Simulation summary

[HSE03] Ti₂SnSrO₆ (#99): calculated band gap = 2.10 eV
[PBE] Ni₂CoRuSi₈ (#166), biaxially strained by +1.2% in the (112̄0) plane: calculated band gap = 0.00 eV